First-principles data

gas-phase reaction AlH2(NEtMe) → AlH2 + NEtMe; ωB97M(2)//PBE0-D3(BJ) (remark: not checked against measurements); bond dissociation enthalpy at 298 K 403.0 kJ/mol
LiF (bulk) [Fm-3m], etch reaction LiF(s) + NMe3(g) → LiF(NMe3)(g); r2SCAN+rVV10; overall reaction energy per atom removed 2.13 eV
a-HfO₂/a-Al₂O₃ stack, O atom (bonded to 1 Al at 1.84 Å and 2 Hf at 2.08 to 2.12 Å; 2.8 Å from the defect's centre; 1.7 Å into the amorphous HfO2 from the interface) at an O vacancy (charge +1; spin moment 1 μB; 3.1 Å into the amorphous HfO2 from the interface) in a stack; hybrid DFT (HSE06) (remark: one small model of the interface); intrinsic-atomic-orbital (IAO) charge of O (ground state) -0.83 e
D022 TaNi₃ [I4/mmm], orientation-averaged, single crystal, diffuse surface scattering (p = 0); r2SCAN with spin–orbit coupling + a Boltzmann size-effect model (remark: not checked against measurements; its bulk resistivity comes from a calculation that missed its lab check); square-wire resistivity at 295 K (5 nm wide) 37.0 μΩ cm; square-wire resistivity at 295 K (10 nm wide) 23.3 μΩ cm; square-wire resistivity at 295 K (20 nm wide) 16.3 μΩ cm; square-wire resistivity at 295 K (50 nm wide) 12.2 μΩ cm
atomic O adsorbed on α-cristobalite SiO2(101) with 2.4 OSiMe3 and 2.4 OH per nm², coverage 0.61 per nm², reacted: CH3O (with CH3 from the surface, on Si); r2SCAN+rVV10 (remark: not checked against measurements; one of several forms of this termination; other products may be lower); reactive adsorption energy from the gas (negative if exothermic) -5.64 eV
CH₃CH(CH₃)NCHCHNH on the Ni/Si-terminated (111) surface of NiSi; rev-vdW-DF2 (remark: the surface itself rearranges); shortest bond from adsorbate N to surface Si 1.77 Å; shortest bond from adsorbate C to surface Si 1.93 Å; shortest bond from adsorbate N to surface Ni 2.09 Å; longest C-C bond length within the adsorbate 1.55 Å; longest C-N bond length within the adsorbate 1.49 Å
amorphous HfO₂ surface bearing 6.7 OH groups per nm², reaction [C5HF6O2]* + HfCp(NMe2)3 → NMe2* + [C5HF6O2]Hf(C5H5)(NMe2)2* (HfCp(NMe2)3 = (cyclopentadienyl)tris(dimethylamido)hafnium) at a full inhibitor layer of hexafluoroacetylacetone (enol) (bound by Hhfac + OH* → C5HO2F6* + H2O; 2.5 per nm²), in-plane cell area 1.19 nm², pressure of the gas 10 Pa; transition-state theory on optB88-vdW//r2SCAN+rVV10 (remark: not checked against measurements; from a constrained structure, not a true saddle; one patch of a glass that a learned potential made; with estimated vibrations); Arrhenius activation energy of the reaction from the adsorbed state (250 °C) 4.24 eV; log10 of the rate constant of the reaction from the adsorbed state in s⁻¹ (250 °C) -32.8; log10 of the reaction probability per collision (250 °C) -43.5
CH₂C(C)CH(ads) on Ru(101̄5); RPBE//rev-vdW-DF2 (remark: the same calculation in rev-vdW-DF2 missed its lab check); formation energy (against CH4(g) and H2(g)) 4.81 eV